DFT (r2SCAN) predicts that MgCd₂ZnTe₄ (R3m, rhombohedral) has a minimum optical phonon frequency ω_min at the Γ point (imaginary modes negative) of 25.40 cm-1.

r2SCAN+rVV10 predicts that GeSb2S4 (R-3m) (-3% biaxial strain in the (0001) plane, other dimensions held) has a minimum optical phonon frequency ω_min at the Γ point (imaginary modes negative) of 45.08 cm-1.